Calculated properties

At the r2SCAN+rVV10 level, the reaction [C5H7O2]* + MoCl5 → Cl* + [C5H7O2]MoCl4* at a full inhibitor layer of acetylacetone (enol) (bound by Hacac + OH* → C5H7O2* + H2O; 3.3 per nm²) on amorphous HfO2 film surface with an areal OH density of 6.7/nm² (1.19 nm² surface unit cell) (remark: not checked against measurements; one patch of a glass that a learned potential made) shows a transition-state energy relative to the separated reactants of 0.48 eV and an energy change of reaction from isolated reactants to adsorbed products of -0.13 eV.
At the optB88-vdW//r2SCAN+rVV10 level, the reaction HfCp2Me2 → C12H15Hf* + H* (by C-H scission; HfCp2Me2 = bis(cyclopentadienyl)dimethylhafnium) at a full inhibitor layer of trimethoxy(propyl)silane (bound by Si(nPr)(OMe)3 → SiC6H15O3* + ½ H2; 1.9 per nm²) on bare Ru(0001) slab (1.57 nm² surface unit cell) (remark: not checked against measurements; an unconfirmed saddle; the inhibitors move aside, over an unknown barrier) shows a transition-state energy relative to the separated reactants of 0.79 eV, an activation energy from the adsorbed state of 1.63 eV and an ETS(inhibited) − ETS(uninhibited), each at its best site of 1.75 eV.
According to r2SCAN+rVV10, the reaction SiH2(NEt2)2 → SiH(NEt2)2* + H* (SiH2(NEt2)2 = bis(diethylamino)silane) at a full inhibitor layer of butanethiol (bound by BuSH → C4H9S* + ½ H2; 6.1 per nm²) on bare Cu(111) slab (1.48 nm² surface unit cell) (remark: not checked against measurements; a surface atom is drawn up, over an unknown barrier; from a constrained structure, not a true saddle; its electronic state is in doubt) has a transition-state energy relative to the separated reactants of 3.40 eV, an activation energy from the adsorbed state of 3.87 eV and an ETS(inhibited) − ETS(uninhibited), each at its best site of 5.12 eV.
At the optB88-vdW//r2SCAN+rVV10 level, the reaction [C4H9S]* + HfI4 → I* + [C4H9S]HfI3 at a full inhibitor layer of butanethiol (bound by BuSH → C4H9S* + ½ H2; 6.1 per nm²), less one molecule per cell, on bare W(110) slab (1.48 nm² surface unit cell) (remark: not checked against measurements; the reference layer relaxed to a lower form; the top may be a constrained point on the way into the layer) shows a transition-state energy relative to the separated reactants of 1.78 eV.